Formula	Space group	Case	Theory	Conduction band minimum below the vacuum level [eV]
MgGa$_2$GeN$_4$	I$\bar{4}$2m	(001) face, terminated by a half-occupied layer of Ga, with 2 N beneath, from the bulk band edges	DFT (r2SCAN)	2.47
Cu$_2$ZnSiSe$_2$S$_2$	Fmm2	(111) face, terminated by a half-occupied layer of Zn, with Se beneath, from the bulk band edges	DFT (r2SCAN)	3.50
Hg$_3$ZnS$_4$	P$\bar{4}$3m	(100) face, terminated by a half-occupied layer of Hg, with 2 S beneath, from the bulk band edges	r2SCAN+rVV10	5.24
Al4B6O15	R3	(10-10) surface, ending in 2 O over B3O3 (out of B4O4), Al, B, O, 2 O (out of BO2) and O, from the bulk band edges	hybrid DFT (HSE06)	1.04
SnF4	I4/mmm	(001) surface, ending in half a plane of F over SnF2, from the bulk band edges	r2SCAN+rVV10	7.16
Sr$_5$Mo$_2$N$_7$	P$\bar{1}$	(010) face, Sr-terminated, with N and N beneath, from the bulk band edges	DFT (r2SCAN)	0.40
Ba$_2$InAlSe$_5$	Cmc2$_1$	(100) face, Ba$_2$InAlSe$_5$-terminated, with Ba$_2$InAlSe$_5$ beneath, from the bulk band edges	hybrid DFT (HSE06)	3.22
Ag$_2$InBSe$_4$	I$\bar{4}$	(110) face, AgBSe$_2$-terminated, with Se beneath, from the bulk band edges	hybrid DFT (HSE06)	4.58
Ag1 As1 O5 Sn1	C2/c	(11-1) facet, top layer Ag, then O, from the bulk band edges	DFT (r2SCAN)	5.55
La$_3$AlCrS$_7$	P2$_1$	(100) face, La-terminated, with LaS$_2$ beneath, from the bulk band edges	hybrid DFT (HSE06)	1.74
Ca2B2O5	P212121	(102) surface, ending in O (out of CaBO2) over Ca (out of CaO), BO, O (out of CaO), CaBO (out of CaBO2) and CaO2, from the bulk band edges	hybrid DFT (HSE06)	-0.04
AgRh(SO$_4$)$_2$	C2/m	(110) face, terminated by a half-occupied layer of O, with S, a half-occupied layer of O and 2 O beneath, from the bulk band edges	DFT (r2SCAN)	6.94